Computed values

substrate-free Hf₀.₅Zr₀.₅O₂ film 6 cation layers thick, cut parallel to the (101) plane of the tetragonal P42/nmc crystal, indexed on a 3.6 × 3.6 × 5.2 Å cell, Hf and Zr in alternate planes, bare, doped with 2 In for Hf and 1 O vacancy per 45 Å² cell, dopants in the outermost cation layer | r2SCAN+rVV10 (remark: not checked against measurements; includes the doped film's leaving its phase) | solution energy (taking up bixbyite In2O3 and giving off monoclinic HfO2): -0.273 eV per In | change on doping in the vacuum-level step (face near the dopants minus far face): 1.86 eV
isolated ZnO(0001) slab of 7 cation planes built from the P6_3mc wurtzite phase, 2×2 cell, with 2 × (OH⁻ added on the positive face and H⁺ added on the negative face), doped with 1 In for Zn and 1 N for O per 36 Å² cell, dopants in the middle layers | PBEsol on r2SCAN+rVV10 geometries (remark: not checked against measurements) | solution energy (taking up bixbyite In2O3 and NH3 and giving off wurtzite ZnO and H2O): 1.952 eV per In
free-standing rutile (P42/mnm) TiO₂(110) slab with 6 cation layers, 2×1 cell, bare, doped with 2 In for Ti and 1 O vacancy per 38 Å² cell, dopants in the middle layers | r2SCAN on r2SCAN+rVV10 geometries (remark: not checked against measurements) | solution energy (taking up bixbyite In2O3 and giving off rutile TiO2): 1.310 eV per In | magnitude of the change on doping in the vacuum-level step: 0.23 eV
a free-standing (001) film of 6 cation layers cut from monoclinic (P21/c) HfO2, 2×1 cell, bare, doped with 2 In for Hf and 1 O vacancy per 53 Å² cell, dopants in the middle layers | one-shot HSE06 on r2SCAN+rVV10 orbitals and geometries (remark: not checked against measurements) | solution energy (taking up bixbyite In2O3 and giving off monoclinic HfO2): 1.012 eV per In